DFT results

Task: estimate the r2SCAN result for La2HfO4 (space group Pbam, orthorhombic).
Answer: energy of formation -3.4 eV/atom

Q: What does r²SCAN+rVV10 give for Al2TiS4 (space group Pnma, orthorhombic)?
A: The energy of formation is -1.3 eV/atom.